N_O near the a-HfO$_2$/a-In$_2$O$_3$ interface, at a depth of 0.6 Å in amorphous In$_2$O$_3$ from interface 1 | TASK (remark: one site in one model; the glass itself may hold the carrier; includes a wider rearrangement of the stack; an unsure charge correction; the same calculation in HSE06 missed its lab check) | Fermi level above the amorphous In$_2$O$_3$ VBM at which charge states +5 and +2 have equal formation energy: 1.44 eV
saddle-point geometry for B migrating into the Si-terminated tetragonal WSi$_2$(112) surface, B at 1.2 at./nm², between its strongest binding sites on the surface and within 2.15 Å below it | rev-vdW-DF2 | vertical offset of B above the highest atoms of the clean substrate: -0.31 Å | minimum B–Si interatomic distance: 1.98 Å | minimum B–W interatomic distance: 2.17 Å | partial charge on B from Bader analysis: -0.96 e
a 2-atom Mg cluster on bare monoclinic HfO2(-111), lowest flat-lying form | r²SCAN+rVV10 | shortest Mg-Mg bond length in the cluster: 2.97 Å | shortest bond length to surface O: 1.98 Å | net Bader charge of the cluster: 1.30 e | Hirshfeld net spin population N↑ − N↓ of the cluster: 0.1 μB | adhesion energy from a single-point free-cluster reference at the supported geometry (positive if bound): 2.12 eV
ZrO$_2$ (polar orthorhombic, No. 29) doped with Al and Ta on 6.25% and 6.25% of the cation sites respectively, epitaxially strained to the (001) plane of the polar phase at +2% biaxial strain, in its own lowest-energy orientation, single Zr$_{28}$Al$_2$Ta$_2$O$_{64}$ SQS | r2SCAN meta-GGA (remark: not checked against measurements) | excess energy over the monoclinic thin film: 59.0 meV per formula unit